Simulation summary

r2SCAN+rVV10 predicts that Hf2VTe6 [C2/m] has a net moment of 0.00 μB per atom.
r2SCAN+rVV10 predicts that orthorhombic C12H12GdNaO12 [C222_1, #20] has a net moment of 0.18 μB per atom.
r²SCAN gives La8In2Ga [Immm] a net moment of 0.00 μB per atom.
r²SCAN predicts that tetragonal PdTaV [P4/nmm, #129] has a net moment of 0.00 μB per atom.
r2SCAN+U predicts that Sr2Ca2Co3FeO12 [Pm] has a net moment of 0.65 μB per atom.
r²SCAN predicts that orthorhombic Mn2Pt5Rh [Pbam, #55] has a net moment of 1.09 μB per atom.
r2SCAN+rVV10 gives rhombohedral Pu3Rb4S8Sc [R-3m, #166] a net moment of 0.94 μB per atom.
r²SCAN predicts that trigonal O8OsP2Tl [P-3, #147] has a net moment of 0.00 μB per atom.
r2SCAN+rVV10 gives K3USb2Se6 [C2/m] a net moment of 0.00 μB per atom.
r²SCAN predicts that monoclinic Cr2ScSe6Tl3 [C2/m, #12] has a net moment of 0.50 μB per atom.
r²SCAN predicts that UPd2Si2 [I4/mmm] has a net moment of 0.00 μB per atom.
r2SCAN+rVV10 predicts that orthorhombic Ba3PuSe7 [Imm2, #44] has a net moment of 0.36 μB per atom.
r2SCAN+U predicts that orthorhombic Mn3O12P3Ra [Imma, #74] has a net moment of 0.74 μB per atom.
r²SCAN predicts that Ba8Sr2Zn [Immm] has a net moment of 0.07 μB per atom.
As measured, Co0.25Ni0.75 (alloy, Fm-3m) has a saturation moment per atom of 0.89 μB. r²SCAN predicts that orthorhombic CoNi3 [Cmmm, #65] has a net moment of 1.01 μB per atom.
r²SCAN gives cubic Ga6Gd2Ru [Fm-3m, #225] a net moment of 0.00 μB per atom.
r2SCAN+rVV10 predicts that rhombohedral In3PaSe8Y3 [R-3m, #166] has a net moment of 0.00 μB per atom.
r2SCAN+U predicts that SrGeMoO5 [C2/c] has a net moment of 0.00 μB per atom.
r2SCAN+rVV10 predicts that rhombohedral P2PtRb4 [R-3m, #166] has a net moment of 0.00 μB per atom.
r²SCAN gives SrCu3Rh4O12 [Im-3] a net moment of 0.05 μB per atom.
r²SCAN gives hexagonal FeGa3Ge2Y3 [P-62m, #189] a net moment of 0.00 μB per atom.
r²SCAN predicts that monoclinic Ca2MgMnSe4 [P2/m, #10] has a net moment of 0.00 μB per atom.
r2SCAN+U gives triclinic Cr2Fe3MgO24P6V [P1, #1] a net moment of 0.08 μB per atom.
r²SCAN gives tetragonal Ir12NiRh3 [P4/mmm, #123] a net moment of 0.13 μB per atom.